Calculated properties

Ge, Ga-vacancy pair (Ga_Ge–Vac_Ge), -3 charge state, lattice parameters fixed at experimental values / r2SCAN (remark: such values missed their lab check; one k-point can split like atoms by about 0.3 eV) / initial-state Ge 2p core-level binding energy shift relative to the pristine crystal, averaged over 2 atoms at 4.9 Å from the defect center (higher value of 2 inequivalent site types at that distance) -0.59 eV / Ge 2p binding-energy shift from the defect-free crystal in the initial-state approximation (average of 3 atoms 5.0 Å from the defect center) -0.35 eV
hexagonal GeO₂, F-Y pair (F_O–Y_Ge), q = -2 / r2SCAN (remark: such values missed their lab check) / initial-state ΔBE(Ge 2p) vs. defect-free crystal (single atom at r = 2.3 Å from defect center) -2.62 eV / initial-state ΔE_B(O 1s), defective minus perfect crystal, for a single atom 2.6 Å from the defect centre (lower signed value of 2 site types there) -2.43 eV / initial-state O 1s core-level binding energy shift relative to the pristine crystal for an atom 2.6 Å from the defect center (higher value of 2 inequivalent site types at that distance) -1.02 eV / initial-state ΔBE(Ge 2p) vs. defect-free crystal (single atom at r = 2.9 Å from defect center) -1.12 eV / initial-state ΔE_B(O 1s), defective minus perfect crystal, for a single atom 2.9 Å from the defect centre (lower signed value of 2 site types there) -2.62 eV / initial-state O 1s core-level binding energy shift relative to the pristine crystal for an atom 2.9 Å from the defect center (higher value of 2 inequivalent site types at that distance) -2.48 eV